- InPt2Sc(110) slab [#123], 7.3 Å slab: LDA work function φ 4.35 eV
- HfAg2Fr2Se4 [#5]: HSE06 computed maximum gap around the Fermi energy 2.569 eV, computed highest occupied to lowest unoccupied eigenvalue gap 2.569 eV
- SnTiSrBaO6 [#216]: rigid-ion Morse (force field) Voigt–Reuss–Hill shear modulus 90.58 GPa, Hill Young's modulus E_H 228.6 GPa, maximum zone-centre vibrational frequency of the computational cell 832.6 cm⁻¹, Voigt-Reuss-Hill Poisson ratio ν_VRH 0.262, polycrystalline longitudinal sound velocity 6.734 km/s, transverse sound velocity v_t of the polycrystalline aggregate 3.825 km/s
- Al7InAs8 [#25], Pb substitutional on In, substituted fraction x = 1/4: r2SCAN (remark: doubtful) substitution energy 1.74 eV